Simulation summary

TaNb2CN2 (C2, no. 5), under biaxial strain of +1.2% in the (100) plane / DFT (LDA) (remark: doubtful: the k-mesh, or the interpolation on it, may be too coarse) / N(E) within ~0.2 eV of EF 0.432 states/eV per atom